r²SCAN gives an In atom (with a share of the trapped electrons; neighbours O at 2.08, 2.11, 2.26 and 2.34 Å; nearest metal Ga at 2.62 Å; 5.64 Å from the defect) at interstitial H (charge -1; as a hydroxyl; nearest metals Zn at 2.4 Å, Ga at 2.4 Å, Ga at 2.4 Å, Ga at 2.5 Å and Ga at 2.7 Å) in a-InGaZnO (In:Ga:Zn = 1:4:1) (remark: not checked against measurements; a learned potential made the glass; metals trap two of the electrons, and in HSE06 such forms are almost never as stable as charge +1; includes a lasting rearrangement of the glass; without the cell's charged background, about 0.2 eV higher per unit of positive charge; with the core hole its sign may differ) an In 1s XPS binding energy shift (initial-state approximation) referenced to the mean of all In sites in the defect-free film of -0.17 eV and an initial-state indium 1s core-electron binding energy minus that of the same atom without the defect of 0.04 eV. r²SCAN predicts that an In atom (neighbours O at 2.12, 2.17, 2.20, 2.21 and 2.27 Å; H at 1.87 Å; nearest metal Zn at 2.92 Å; 1.87 Å from the defect) at interstitial H (charge -1; as H on metal; nearest metals In at 1.9 Å, In at 2.1 Å, Zn at 2.7 Å, Zn at 2.9 Å and In at 3.1 Å) in a-InGaZnO (In:Ga:Zn = 5:1:6) (remark: not checked against measurements; a learned potential made the glass; usually not the lowest form at this charge; without the cell's charged background, about 0.2 eV higher per unit of positive charge; with the core hole its sign may differ) has an In 1s XPS binding energy shift (initial-state approximation) referenced to the mean of all In sites in the defect-free film of -0.06 eV and an initial-state indium 1s core-electron binding energy minus that of the same atom without the defect of 0.01 eV. r²SCAN gives an In atom (bonded to 6 O; 3.53 Å from the defect) at interstitial H (charge +1; as a hydroxyl; nearest metals Ga at 2.5 Å, Zn at 2.6 Å, Zn at 2.8 Å, In at 2.9 Å and In at 2.9 Å) in amorphous In-Ga-Zn oxide (In:Ga:Zn = 2:3:1) (remark: not checked against measurements; a learned potential made the glass; without the cell's charged background, about 0.2 eV higher per unit of positive charge; with the core hole its sign may differ) an In 1s XPS binding energy shift (initial-state approximation) referenced to the mean of all In sites in the defect-free film of -0.07 eV and an initial-state indium 1s core-electron binding energy minus that of the same atom without the defect of 0.03 eV. r²SCAN gives an In atom (neighbours O at 2.05, 2.12, 2.15 and 2.22 Å; H at 1.89 Å; nearest metal In at 3.13 Å; 1.89 Å from the defect) at an O vacancy holding one H (charge +1; as H on metal; the missing O was bonded to 3 In and 1 Zn; nearest metals In at 2.0 Å, Zn at 2.2 Å, In at 2.2 Å, In at 2.7 Å and Zn at 3.3 Å) in indium zinc oxide (amorphous, 2 In per 1 Zn) (remark: not checked against measurements; a learned potential made the glass; without the cell's charged background, about 0.2 eV higher per unit of positive charge; with the core hole its sign may differ) an In 1s XPS binding energy shift (initial-state approximation) referenced to the mean of all In sites in the defect-free film of 0.30 eV and an initial-state indium 1s core-electron binding energy minus that of the same atom without the defect of 0.27 eV. r²SCAN predicts that an In atom (bonded to 5 O; to 4 O without the defect; 3.99 Å from the defect) at an O vacancy with one H 2.6 Å away (charge -1; as H on metal; the missing O was bonded to 2 In and 2 Zn; the metals nearest to the vacant site are Zn at 1.6 Å, In at 1.9 Å, In at 2.1 Å, Zn at 2.5 Å and Zn at 3.5 Å) in amorphous In-Ga-Zn oxide (In:Ga:Zn = 2:1:1) (remark: not checked against measurements; a learned potential made the glass; metals trap two of the electrons, and in HSE06 such forms are almost never as stable as charge +1; without the cell's charged background, about 0.2 eV higher per unit of positive charge; with the core hole its sign may differ) has an In 1s XPS binding energy shift (initial-state approximation) referenced to the mean of all In sites in the defect-free film of 0.27 eV and an initial-state indium 1s core-electron binding energy minus that of the same atom without the defect of -0.46 eV. r²SCAN gives an In atom (neighbours O at 2.11, 2.13, 2.15, 2.15 and 2.19 Å; H at 1.95 Å; nearest metal In at 2.98 Å; 1.95 Å from the defect) at an O vacancy holding two H (charge +2; as one H on metal and a hydroxyl; the missing O was bonded to 4 In; nearest metals In at 2.1 Å, In at 2.3 Å, In at 2.5 Å, In at 2.6 Å and Ga at 3.3 Å) in amorphous In-Ga-Zn oxide (In:Ga:Zn = 4:1:1) (remark: not checked against measurements; a learned potential made the glass; without the cell's charged background, about 0.2 eV higher per unit of positive charge; with the core hole its sign may differ) an In 1s XPS binding energy shift (initial-state approximation) referenced to the mean of all In sites in the defect-free film of 0.24 eV and an initial-state indium 1s core-electron binding energy minus that of the same atom without the defect of 0.38 eV. r²SCAN gives an In atom (neighbours O at 2.13, 2.14, 2.19 and 2.23 Å; H at 1.83 Å; nearest metal Ga at 2.96 Å; 1.83 Å from the defect) at an O vacancy holding one H (charge -1; as H on metal; the missing O was bonded to 2 In and 1 Ga; nearest metals Ga at 1.7 Å, In at 1.8 Å, In at 2.2 Å, Ga at 3.1 Å and Ga at 3.4 Å) in a-InGaZnO (In:Ga:Zn = 3:2:1) (remark: not checked against measurements; a learned potential made the glass; it may ionize in a larger cell; metals trap two of the electrons, and in HSE06 such forms are almost never as stable as charge +1; without the cell's charged background, about 0.2 eV higher per unit of positive charge; with the core hole its sign may differ) an In 1s XPS binding energy shift (initial-state approximation) referenced to the mean of all In sites in the defect-free film of 0.30 eV and an initial-state indium 1s core-electron binding energy minus that of the same atom without the defect of 0.21 eV. r²SCAN predicts that an In atom (bonded to 6 O; 2.77 Å from the defect) at interstitial H (charge -1; as a hydroxyl; nearest metals Ga at 2.3 Å, In at 2.6 Å, In at 2.8 Å, Ga at 3.0 Å and In at 3.3 Å) in indium gallium oxide (amorphous, 3 In per 1 Ga) (remark: not checked against measurements; a learned potential made the glass; the structure isn't a minimum in HSE06; it may ionize in a larger cell; metals trap two of the electrons, and in HSE06 such forms are almost never as stable as charge +1; includes a lasting rearrangement of the glass; without the cell's charged background, about 0.2 eV higher per unit of positive charge; with the core hole its sign may differ) has an In 1s XPS binding energy shift (initial-state approximation) referenced to the mean of all In sites in the defect-free film of -0.14 eV and an initial-state indium 1s core-electron binding energy minus that of the same atom without the defect of 0.09 eV.